Calculations on HfCo2 (Fd-3m) with r2SCAN meta-GGA yield a computed energy gap of 0.00 eV. Calculations on AlBN2 (R3m) with HSE06@PBE yield a computed energy gap of 4.47 eV. Calculations on B2AlSb3 (Imm2) with HSE06@PBE yield a computed energy gap of 0.74 eV. Calculations on CuPd2AuSn2 (P-3m1) (10 GPa) with DFT (PBE) yield a computed energy gap of 0.00 eV. With DFT (PBE), we obtain for cuprous bromide-IV ((001) plane strained biaxially by +2.25%) (remark: doubtful: the cell may not be fully relaxed) a computed energy gap of 0.84 eV. Experimentally, unstrained CuBr (F-43m) has a band gap of 2.94 eV (298 K). Calculations on RbCdGeAs2 (P-1) (-3.6% uniaxial strain along [100]) with DFT (PBE) yield a computed energy gap of 0.75 eV. Calculations on a two-dimensional crystal of bismuth triselenide with revPBE+D3(BJ) yield a computed energy gap of 1.05 eV. Calculations on Ba3Sn2 (P43212) with PBE+D3 yield a computed energy gap of 0.45 eV.